Lu4Sn3GeO14 in R-3m
functional: DFT-PBEsol
remark: doubtful
hole mass (harmonic mean over directions): 1.124 m_e